Crystal, Space group, Case, Method, Result
CdHg3STe3, "Amm2, #38", "+1.6% biaxial strain in the (001) plane, other dimensions held", r2SCAN meta-GGA, mean distance to the nearest neighbour 2.737 Å; shortest distance from S to its first shell of neighbours 2.651 Å; longest distance from S to its first shell of neighbours 2.673 Å
Na2PbHgCl6, "R3, #146", "+1.5% uniaxial strain along [1-100], other dimensions held", r2SCAN meta-GGA, mean distance to the nearest neighbour 2.726 Å; shortest distance from Pb to its first shell of neighbours 2.837 Å; longest distance from Pb to its first shell of neighbours 2.980 Å